Simulation summary

## Sc₃Ga₂AlN₆ (Cm), at 4 GPa
LDA results
calculated minimum direct band gap: 2.115 eV

## Pd2TeSe (P-6m2), at 3 GPa
CHGNet 0.3.0 (machine-learned potential) results
volume: 23.1 A^3/atom